| Compound | Space group | System | Method | Remark | Result |
|---|---|---|---|---|---|
| zinc-blende gallium(III) arsenide | - | Li-Ga pair (Liᵢ–Ga_{As}), most stable geometry for each charge state | r2SCAN meta-GGA | - | minimum principal component of the elastic dipole tensor, charge state -1, Fermi level at the valence band maximum (positive for expansion) 4.4 eV; middle of the three eigenvalues of the elastic dipole P, charge state q = -1, Fermi level pinned at the VBM, P > 0 for expansion 4.4 eV; maximum eigenvalue of the elastic dipole tensor P_ij for q = -1 and E_F = E_VBM (positive = expansive) 5.9 eV |
| monoclinic gallia | - | Li-Hf pair (Li_{Ga}–Hf_{Ga}), most stable geometry for each charge state | r2SCAN meta-GGA | the supercell may bias an open shell's anisotropy; not checked against measurements | minimum principal component of the elastic dipole tensor, charge state +1, Fermi level at the valence band maximum (positive for expansion) 8.1 eV; middle of the three eigenvalues of the elastic dipole P, charge state q = +1, Fermi level pinned at the VBM, P > 0 for expansion 11.0 eV; maximum eigenvalue of the elastic dipole tensor P_ij for q = +1 and E_F = E_VBM (positive = expansive) 11.8 eV |
| monoclinic hafnium dioxide | - | Sr-Ba pair (Sr_{Hf}–Ba_{Hf}), most stable geometry for each charge state | HSE06 hybrid DFT | not checked against measurements | minimum principal component of the elastic dipole tensor, charge state -2, Fermi level at the valence band maximum (positive for expansion) 24.1 eV; middle of the three eigenvalues of the elastic dipole P, charge state q = -2, Fermi level pinned at the VBM, P > 0 for expansion 36.3 eV; maximum eigenvalue of the elastic dipole tensor P_ij for q = -2 and E_F = E_VBM (positive = expansive) 57.7 eV |
| rhombohedral lanthanum aluminum oxide | R3̄c | Sb substitutional on Al, most stable geometry for each charge state | HSE06 hybrid DFT | rough, as the host's stress is far from linear; not checked against measurements | lowest principal value of the force dipole tensor at defect charge q = 0 (positive when it dilates the crystal) 14.9 eV; median of the three elastic dipole tensor eigenvalues for the defect with charge 0 (positive when the crystal tends to expand) 36.0 eV; largest principal value of the elastic dipole tensor in charge state 0 (positive for lattice expansion) 36.0 eV |
| fluorite calcium difluoride | - | F-Na pair (Fᵢ–Na_{Ca}), most stable geometry for each charge state | r2SCAN meta-GGA | the supercell may bias an open shell's anisotropy; not checked against measurements | minimum principal component of the elastic dipole tensor, charge state +1, Fermi level at the valence band maximum (positive for expansion) 4.9 eV; middle of the three eigenvalues of the elastic dipole P, charge state q = +1, Fermi level pinned at the VBM, P > 0 for expansion 9.2 eV; maximum eigenvalue of the elastic dipole tensor P_ij for q = +1 and E_F = E_VBM (positive = expansive) 9.7 eV |
| cubic scandium(III) oxide | Ia3̄ | N-Al pair (N_{O}–Al_{Sc}), most stable geometry for each charge state | HSE06 hybrid DFT | the supercell may bias an open shell's anisotropy; not checked against measurements | lowest principal value of the force dipole tensor at defect charge q = 0 (positive when it dilates the crystal) -8.4 eV; median of the three elastic dipole tensor eigenvalues for the defect with charge 0 (positive when the crystal tends to expand) -7.5 eV; largest principal value of the elastic dipole tensor in charge state 0 (positive for lattice expansion) -4.0 eV |
| wurtzite zinc(II) oxide | P6₃mc | S-Ag pair (S_{O}–Ag_{Zn}), most stable geometry for each charge state | r2SCAN meta-GGA | not checked against measurements | lowest principal value of the force dipole tensor at defect charge q = 0 (positive when it dilates the crystal) 12.2 eV; median of the three elastic dipole tensor eigenvalues for the defect with charge 0 (positive when the crystal tends to expand) 18.2 eV; largest principal value of the elastic dipole tensor in charge state 0 (positive for lattice expansion) 18.2 eV |
| wurtzite gallium(III) nitride | - | F-In pair (Fᵢ–In_{Ga}), most stable geometry for each charge state | r2SCAN meta-GGA | not checked against measurements | minimum principal component of the elastic dipole tensor, charge state -1, Fermi level at the valence band maximum (positive for expansion) 17.3 eV; middle of the three eigenvalues of the elastic dipole P, charge state q = -1, Fermi level pinned at the VBM, P > 0 for expansion 18.6 eV; maximum eigenvalue of the elastic dipole tensor P_ij for q = -1 and E_F = E_VBM (positive = expansive) 19.7 eV |